monoclinic ordered In$_2$S$_{0.5}$Se$_{0.5}$ in C2/m, No. 12, biaxially strained by -1% in the (001) plane | DFT-HSE06 | density of states within about 0.2 eV of the Fermi energy: 0.261 states/eV per atom | E$_{strained}$ − E$_{unstrained}$: 0.569 meV/atom | average in-plane stress (σ$_{xx}$ + σ$_{yy}$)/2 (tensile > 0): -0.360 GPa
trigonal HfMoSi$_2$C$_4$ in P3m1, No. 156, biaxially strained by -2% in the (0001) plane | SOGGA11 (remark: doubtful: the average over energy may be far from the value at the Fermi level itself, and can even change the other way) | density of states within about 0.2 eV of the Fermi energy: 0.418 states/eV per atom
tetragonal ordered Mg$_{0.5}$Zn$_{0.5}$S$_{0.5}$Se$_{0.5}$ in P4/mmm, No. 123 | DFT-PBEsol | density of states within about 0.2 eV of the Fermi energy: 0.126 states/eV per atom
monoclinic Be$_5$NbO$_6$ in C2/m, No. 12 | DFT-HSE06 (remark: doubtful: a missing or small moment may come from starting with too little spin, or none) | computed E$_{gap}$: 0.0 eV
Sc2InAlN4 in R-3m | PET-OMat-S+D3(BJ) (machine-learned potential) (remark: without LO-TO splitting) | highest Γ-point phonon frequency: 670 cm-1
monoclinic ordered Mg$_{0.75}$Zn$_{0.25}$Se in Cm, No. 8 | DFT (LDA) | mean atomic volume: 25 Å3/atom
rhombohedral ordered Mg$_{0.5}$Zn$_{0.5}$S$_{0.75}$Te$_{0.25}$ in R3m, No. 160 | SevenNet-l3i5 (machine-learned potential) | minimum optical phonon frequency ω$_{min}$ at the Γ point (imaginary modes negative): 30.74 cm-1
triclinic ordered ZnGe$_{0.5}$Si$_{0.5}$Sb$_{0.5}$P$_{1.5}$ in P1, No. 1 | DFT-PBEsol | computed E$_{gap}$: 0.7 eV
TiCu3S4 in P-43m | HSE12s+SOC | mean atomic volume: 22 Å3/atom
orthorhombic ScLa$_2$Al$_2$ in Cmmm, No. 65 | DFT-PBEsol (remark: without LO-TO splitting) | highest Γ-point phonon frequency: 287 cm-1
tetragonal Ag$_2$InAuSn$_2$ in P$\bar{4}$m2, No. 115 | DFT-PBEsol | minimum optical phonon frequency ω$_{min}$ at the Γ point (imaginary modes negative): 27.86 cm-1
L12 Pt$_3$Ni, [110]–[001] shear strain: +2.25% | DFT-r2SCAN (remark: without LO-TO splitting) | highest Γ-point phonon frequency: 213 cm-1